rev-vdW-DF2 gives SrRhAuGa$_2$ [No. 129] (remark: doubtful: it includes the strain energy of another functional's geometry) a ΔH$_f$ of -0.64 eV atom⁻¹.
DFT-HSE06 gives ScVO3 [Pnma] (remark: doubtful: it includes the strain energy of another functional's geometry) a ΔH$_f$ of -3.23 eV atom⁻¹.
WC gives Be2Sn2PAs3 [C2] (remark: doubtful: it includes the strain energy of another functional's geometry) a ΔH$_f$ of -0.19 eV atom⁻¹.
LAK predicts that MgNi6As2P2 [Amm2] (remark: doubtful: it includes the strain energy of another functional's geometry) has a ΔH$_f$ of -0.33 eV atom⁻¹.
PET-OMAD-S (machine-learned potential) gives Ti$_2$Pt$_6$CuAg$_3$ [No. 8] a ΔH$_f$ of -0.46 eV atom⁻¹.
MACE-MPA-0 (machine-learned potential) predicts that Hf5Zn3 [P4/mmm] has a ΔH$_f$ of -0.18 eV atom⁻¹.
SevenNet-l3i5 (machine-learned potential) predicts that MgCd$_2$ZnO$_4$ [No. 8] has a ΔH$_f$ of -1.49 eV atom⁻¹.
BEEF-vdW predicts that Mg$_4$CdGeS$_4$Te$_2$ [No. 8] (remark: doubtful: it includes the strain energy of another functional's geometry) has a ΔH$_f$ of -0.91 eV atom⁻¹.